## Sr5Sb3F (I4/mcm)
r2SCAN with spin–orbit coupling results
spin-orbit-induced spin splitting in the valence band: 0.00 meV
valence-band linear Rashba/Dresselhaus spin-splitting coefficient: 0.00 eV Å
SOC-induced conduction-band spin splitting: 0.00 meV
CB spin-splitting coefficient α: 0.00 eV Å